| compound | functional | remark | phonon-limited resistivity at 295 K [μΩ cm] | electron mean free path at 295 K, as ρλ over the phonon-limited resistivity [nm] |
|---|---|---|---|---|
| alpha-Ca | RPBE + Boltzmann transport with electron-phonon scattering | - | 6.58 | 19.0 |
| MgCu2-type Mo₂Hf | r2SCAN + Boltzmann transport with electron-phonon scattering | this method missed its lab check | 11.9 | 10.1 |